Calculated properties

Within r2SCAN with semicore states, an O atom (bonded to 3 In and 1 Zn at 1.91 to 2.23 Å) in amorphous InGaZnO4 quenched at 3 K/ps (quenched, defect-free, sample ID 8) (remark: such values missed their lab check; a learned potential made the glass) is found to have a nuclear quadrupole coupling constant C_Q of ¹⁷O of 1.23 MHz.